We ran DFT-r2SCAN on BaGe₂P₂ [P4₂mc] and found that its ΔEf is -0.63 eV atom⁻¹.
When Ag at infinite dilution in Ti₂AlN [P6₃/mmc] is calculated with DFT-r2SCAN (remark: it replaces Al), the solution enthalpy at the solid solubility limit is 0.46 eV and the solute-induced volume change is 2.7 Å³ per solute atom.
We ran DFT-r2SCAN on a nearest-neighbor Mg_{Zn}–V_{O} pair in zinc oxide and found that its metastable trap level Et − Ev (+/2+) is 1.09 eV and its metastable trap level Et − Ev (0/+) is 0.51 eV.
When a Be_{B} center in Li₂B₆O₉F₂ [Cc] (position 4a, x/a = 0.04, y/b = 0.37, z/c = 0.6) is calculated with DD-RSH-CAM (remark: further charges may be stable), the trap level Et − Ev (-/0) is 3.77 eV and the trap depth Ec − Et (-/0) is 7.52 eV.
When a neutral In vacancy in Pd2ZrIn [Fm-3m] (In-rich) is calculated with DFT-r2SCAN (remark: ends as Pd on In's site beside a vacancy of Pd), the E_form is 1.85 eV.
When the (100) surface of UCr5P3 [P21/m] (ending in Cr over P and Cr) is calculated with DFT-r2SCAN, the E_surf is 1.55 J/m^2.
We ran DFT-HSE06 on Na₂Li₂B₂O₅(001) [Cmcm] (outermost layer half a layer of Na, subsurface Li, from the bulk band edges) and found that its ionization potential (IP) is 5.01 eV.
When a V_{Zn} center in barium zincate [P3₁21] (optimal growth conditions for forming the defect) is calculated with r²SCAN with HSE06 band edges (remark: further charges may be stable), the E_form (EF at midgap) is 1.53 eV.
When F vacancy in BaPbF6 [R-3] is calculated with DFT-HSE06, the trap level Et − Ev (0/+) is 3.92 eV, the trap depth Ec − Et (0/+) is 1.45 eV, the trap level Et − Ev (-/0) is 3.96 eV and the trap depth Ec − Et (-/0) is 1.41 eV.
We ran r²SCAN with HSE06 band edges on a Zrᵢ center in Hf₇ZrO₁₆ [P1̄] (remark: further charges may be stable) and found that its N_unpaired (q = +4) is 0.00, its N_unpaired (q = +3) is 1, its N_unpaired (q = +2) is 0.00, its N_unpaired (q = +1) is 1 and its N_unpaired (q = 0) is 0.00.
We ran DFT-r2SCAN on a neutral V_{Zn} center in PrZn₁₁ [I4₁/amd] (Wyckoff 8d, x = 0, y = 0, z = 0.5, zinc-rich growth) and found that its E_form is 0.55 eV.
We ran DFT-r2SCAN on Ba₂RuO₂Se₂(201̄) [C2/m] (outermost layer Ba, subsurface O) and found that its tensile surface stress τ averaged over in-plane directions is 0.7 N/m.